Computed values

* Y2InGe2 (P4/mbm): r2SCAN ρ_calc 6.37 g/cc, signed distance to the hull of all other phases (positive above) -2 meV per atom, density of states at the Fermi level 0.44 per eV per atom
* tetragonal Al1 B2 (I41/amd): r2SCAN ρ_calc 3.24 g/cc, cohesive energy (E_coh) 5.22 eV/atom, density of states at the Fermi level 0.137 per eV per atom; vs measured: Al1 B2 (hexagonal, P6/mmm): density 3.19 g/cm³ (X-ray)
* La2CuFeO6 (R-3): r2SCAN+U ρ_calc 6.94 g/cc, signed distance to the hull of all other phases (positive above) -3 meV per atom
* tetragonal Br2 Cl2 K2 Mg1 (I4/mmm): r2SCAN+rVV10 ρ_calc 2.80 g/cc, signed distance to the hull of all other phases (positive above) -3 meV per atom, cohesive energy (E_coh) 3.42 eV/atom